With RPBE, we obtain for a (0001)-oriented surface of Pd₂Ba₃ (P6₃/mmc) (remark: relaxed again to a volume 9% larger than its try's) an adsorption energy of atomic chlorine at the GGA-RPBE level of -2.53 eV.
Calculations on a (0001)-oriented surface of Zn₂Be₃Co (R-3m) with RPBE yield an adsorption energy of atomic chlorine at the GGA-RPBE level of -1.64 eV, a DFT-RPBE OH adsorption energy of -1.67 eV and a relative adsorption energy Ead(Cl) − Ead(OH) at the RPBE level of 0.03 eV.
Calculations on a (02-21)-oriented surface of Be₃Ag₂₁Mg₈ (R3m) with RPBE yield an adsorption energy of atomic chlorine at the GGA-RPBE level of -1.22 eV, a DFT-RPBE OH adsorption energy of -1.48 eV and a relative adsorption energy Ead(Cl) − Ead(OH) at the RPBE level of 0.26 eV.
Calculations on a (110)-oriented surface of ZnReHf₂ (Fm-3m) with RPBE yield an adsorption energy of atomic chlorine at the GGA-RPBE level of -2.12 eV, a DFT-RPBE OH adsorption energy of -1.83 eV and a relative adsorption energy Ead(Cl) − Ead(OH) at the RPBE level of -0.29 eV.
With RPBE, we obtain for a (20-3)-oriented surface of Zn₉BeIr₁₀ (Cm) (slab: large) an adsorption energy of atomic chlorine at the GGA-RPBE level of -1.53 eV.
Calculations on the (100) surface of TiGeSb (P4/nmm) (slab: large) with RPBE yield an adsorption energy of atomic chlorine at the GGA-RPBE level of -1.72 eV.
With RPBE, we obtain for a (110)-oriented surface of Al₃RuGe₂ (Pbcn) (slab: large) an adsorption energy of atomic chlorine at the GGA-RPBE level of -1.42 eV, a DFT-RPBE OH adsorption energy of -1.04 eV and a relative adsorption energy Ead(Cl) − Ead(OH) at the RPBE level of -0.38 eV.
With RPBE, we obtain for Ti₄N₅ (P-1) (slab: large) an adsorption energy of atomic chlorine at the GGA-RPBE level of -0.84 eV.
Calculations on a (10-14)-oriented surface of Zn₄Be₇Cu (R-3m) with RPBE yield an adsorption energy of atomic chlorine at the GGA-RPBE level of -1.85 eV, a DFT-RPBE OH adsorption energy of -1.89 eV and a relative adsorption energy Ead(Cl) − Ead(OH) at the RPBE level of 0.04 eV.
Calculations on a (01-12)-oriented surface of Ir₂Te₃ (R-3c) (slab: large) with RPBE yield an adsorption energy of atomic chlorine at the GGA-RPBE level of -0.33 eV, an adsorption energy of atomic fluorine at the GGA-RPBE level of 0.33 eV and a chlorine adsorption energy minus fluorine adsorption energy calculated with the RPBE functional of -0.67 eV.
With RPBE, we obtain for the (0001) surface of Mg6CdBi (P-6m2) an adsorption energy of atomic chlorine at the GGA-RPBE level of -0.74 eV, a DFT-RPBE OH adsorption energy of -1.10 eV and a relative adsorption energy Ead(Cl) − Ead(OH) at the RPBE level of 0.37 eV.
Calculations on a (110)-oriented surface of β′-AgMg with RPBE yield an adsorption energy of atomic chlorine at the GGA-RPBE level of -1.45 eV, a DFT-RPBE OH adsorption energy of -0.95 eV and a relative adsorption energy Ead(Cl) − Ead(OH) at the RPBE level of -0.49 eV.